Computed values

When Nb1 Ni1 P1 Zr1 in P21/m is calculated with r²SCAN, the ρλ figure of merit along the worst transport axis is 28.3 ×10⁻¹⁶ Ω m².
When La2 Rh3 Sn1 in R-3m is calculated with r²SCAN, the spectral reflectance R(λ) at 450 nm is 50 %, the spectral reflectance R(λ) at 550 nm is 50 %, the spectral reflectance R(λ) at 633 nm is 55 % and the spectral reflectance R(λ) at 650 nm is 56 %.
When TiTaSbO6 in P-1 is calculated with r²SCAN, the Ti 3d electron count per atom (filled states) is 1.9, the titanium 3d band centre (filled states only, valence band top at zero) is -3.60 eV, the Ta 5d electron count per atom (filled states) is 2.3, the tantalum 5d band centre (filled states only, valence band top at zero) is -4.22 eV, the Sb 5s electron count per atom (filled states) is 1.6 and the antimony 5s band centre (filled states only, valence band top at zero) is -5.81 eV.
When K1 Na2 O1 P1 S3 in Cm is calculated with r²SCAN, the electron effective mass at 2° from the normal to the bc plane is 0.85 m₀, the me* along b is 1.8 m₀ and the electron effective mass at 2° from the c axis is 7.8 m₀.